DFT results

## m-HfO2, hydrogen–niobium complex (H_i–Nb_Hf), charge +1, spin 1/2, about C1 symmetry, nucleus: Nb with 7 O at 2.05 to 2.20 Å and 1 H at 2.33 Å, part of the defect and with the most spin
DD-PBE0 on HSE06 geometries results
Voronoi spin population of the atom: 0.760 electrons

## 4H-SiC (P63mc), F on C's site next to Sc on Si's site, 4H polytype, charge -1, spin 1/2, on the hexagonal site of Si and the quasi-cubic site of C, about Cs symmetry, nucleus: Sc with 1 F at 2.02 Å and 3 C at 2.13 to 2.17 Å, part of the defect and with the most spin
DD-PBE0 on HSE06 geometries results
Voronoi spin population of the atom: 0.207 electrons

## hexagonal GaN, fluorine–scandium complex (F_i–Sc_Ga), charge 0, spin 1/2, about Cs symmetry, nucleus: Sc with 1 F at 1.94 Å and 4 N at 2.04 to 2.46 Å, part of the defect, 3.12 Å from the atom with the most spin
HSE results
remark: this charge is never the stable one
Voronoi spin population of the atom: -0.002 electrons
atomic s spin population ρs (PAW sphere): -0.001 electrons
Nd↑ − Nd↓ in the atom's PAW sphere: -0.003 electrons

## A-type La2O3, vacancy–hafnium complex (v_O–Hf_La), charge -2, spin 3/2, on the O site with 4 La at a mean 2.39 Å, about C3v symmetry, nucleus: La with 7 O at 2.36 to 2.80 Å, 3.69 Å from the atom with the most spin
PBEsol on HSE06 geometries results
remark: the ground state is unsure
Voronoi spin population of the atom: 0.151 electrons

## ZB AsGa, tellurium–arsenic complex (Te_As–As_Ga), charge 0, spin 1/2, about C3v symmetry, nucleus: Ga with 4 As at 2.45 to 2.46 Å, 3.18 Å from the atom with the most spin, mean of 3 alike
PBEsol on HSE06 geometries results
Voronoi spin population of the atom: 0.012 electrons

## quartz (O2Si) (P3221), technetium-on-silicon substitution, charge +1, spin 1, about C2 symmetry, nucleus: Si with 4 O at 1.59 to 1.67 Å, 3.21 Å from the atom with the most spin, mean of 2 alike
HSE results
Voronoi spin population of the atom: 0.007 electrons
atomic s spin population ρs (PAW sphere): 0.002 electrons
site-projected net spin of p character (PAW sphere): 0.003 electrons
Nd↑ − Nd↓ in the atom's PAW sphere: 0.003 electrons

## monoclinic O2Zr (P21/c), nitrogen–fluorine complex (N_O–F_O), charge -1, spin 1/2, on the O site with 4 Zr at a mean 2.21 Å and the O site with 3 Zr at a mean 2.09 Å, about C1 symmetry, nucleus: Zr with 7 O at 2.05 to 2.30 Å, 3.3 Å from the atom with the most spin
PBEsol on HSE06 geometries results
Voronoi spin population of the atom: 0.070 electrons

## diamond cubic Si (Fd-3m), In on Si's site next to Te on Si's site, charge 0, spin 1/2, about C3v symmetry, nucleus: Si with 4 Si at 2.35 to 2.36 Å, 5.75 Å from the atom with the most spin, mean of 3 alike
HSE results
remark: the cell is far too small for this state
Voronoi spin population of the atom: 0.004 electrons
atomic s spin population ρs (PAW sphere): 0.002 electrons